[HSE06 hybrid DFT] AlMg2AgTe4 (I-4): computed band gap = 2.51 eV
[r2SCAN meta-GGA] AuPaGe (Pnma): largest atomic moment = 0.98 μB, magnetisation = 0.00 T, size of the spin polarisation at Fermi level = 0.00 %, lead of parallel spins over the best other order = -32.2 meV per magnetic atom